RPBE predicts that diffusion of the pair of substitutional Cu and a vacancy on Ni sites along the (110) twin boundary in MnP-type NiSi (remark: not checked against measurements) has a migration barrier (along [001]) of 1.95 eV, a migration barrier (along [1-10]) of 1.95 eV, a migration barrier in the easiest direction minus the bulk's of -0.35 eV and a migration barrier in the easiest direction minus the bulk's, plus the segregation energy of -0.96 eV. GGA-PBEsol predicts that diffusion of the pair of substitutional P and a vacancy on Ru sites along the Σ7 (321)[-111] symmetric tilt grain boundary in CsCl-type RuAl (remark: not checked against measurements; the defect's lowest form includes an antisite, and might come apart; a path might leave an antisite behind) has a migration barrier (along [-111]) of 2.97 eV, a migration barrier (along [1-45]) of 2.97 eV, a migration barrier in the easiest direction minus the bulk's of 0.48 eV and a migration barrier in the easiest direction minus the bulk's, plus the segregation energy of -2.22 eV. RPBE on r2SCAN geometries gives vacancy-mediated Mn diffusion in cubic rhodium aluminide (space group No. 221) (substitutional on the Al site, paired with V_Al) (remark: not checked against measurements; activation energies built on it missed their lab check) a migration barrier (in all three dimensions) of 2.38 eV and a top of the highest hop in which the guest moves (above the lowest guest-vacancy pair) of 2.38 eV. PBEsol on r2SCAN geometries predicts that vacancy-mediated Ru diffusion in cubic hafnium carbide (space group No. 225) (substitutional on the C site, paired with V_C) (remark: not checked against measurements; activation energies built on it missed their lab check) has a migration barrier (in all three dimensions) of 2.58 eV and a top of the highest hop in which the guest moves (above the lowest guest-vacancy pair) of 0.41 eV. r²SCAN gives diffusion of the interstitial N along the coincidence interface of Al3Sc(111) with Si-terminated 3C-SiC(111) (4:13 heterointerface supercell, azimuthal angle 13.9°, misfit strain of 4.1% and 4.1% accommodated in SiC) (remark: this method missed its lab check; an idealized interface) a migration barrier (along [10-1]) of 2.48 eV, a migration barrier (along [-12-1]) of 2.48 eV, a migration barrier in the easiest direction minus the bulk's of 1.41 eV and a migration barrier in the easiest direction minus the bulk's, plus the segregation energy of -0.45 eV. GGA-PBEsol gives diffusion of the pair of substitutional Cu and a vacancy on Si sites in bulk C11b MoSi2 (remark: not checked against measurements) a migration barrier of 0.52 eV. r²SCAN predicts that Cl migration by the interstitial mechanism in cubic Y2O3 (space group Ia-3) (path: the lowest for long-range travel, charge +1) (remark: not checked against measurements) has a migration barrier of 1.55 eV. r²SCAN predicts that diffusion of the interstitial B along the Σ5 (310)[001] symmetric tilt grain boundary in fluorite NiSi2 (remark: not checked against measurements; a path might leave an antisite behind) has a migration barrier (along [1-30]) of 2.11 eV. RPBE on r2SCAN geometries gives La migration by the vacancy mechanism in Mo3Al (space group Pm-3n) (on Mo's site, paired with a vacancy of Mo) (remark: not checked against measurements; activation energies built on it missed their lab check) a migration barrier (along [010]) of 4.93 eV, a upper bound on the migration barrier (in all three dimensions) of 5.21 eV and a top of the highest hop in which the guest moves (above the lowest guest-vacancy pair) of 4.93 eV. RPBE on r2SCAN geometries gives vacancy-mediated vanadium diffusion in orthorhombic iridium monosilicide (space group No. 62) (substitutional on the Ir site, paired with an Ir vacancy, b < a < c setting) (remark: not checked against measurements; an upper bound; activation energies built on it missed their lab check) a migration barrier (within the (011) plane) of 2.88 eV, a upper bound on the migration barrier (in all three dimensions) of 2.88 eV and a top of the highest hop in which the guest moves (above the lowest guest-vacancy pair) of 2.69 eV. r²SCAN gives Co hopping between interstitial positions in hexagonal palladium silicide (space group No. 189) (remark: not checked against measurements; the whole cell distorts, so it may depend on the cell's size) a migration barrier (in all three dimensions) of 1.84 eV and a solution energy at the highest saddle (against bulk Co) of 2.65 eV. PBEsol on r2SCAN geometries gives Fe migration by the vacancy mechanism in Ni2Al3 (space group P-3m1) (on Ni's site, paired with a vacancy of Ni) (remark: not checked against measurements; the whole cell distorts, so it may depend on the cell's size; activation energies built on it missed their lab check) a migration barrier (within the (001) plane) of 2.83 eV, a upper bound on the migration barrier (in all three dimensions) of 2.83 eV and a top of the highest hop in which the guest moves (above the lowest guest-vacancy pair) of 2.83 eV.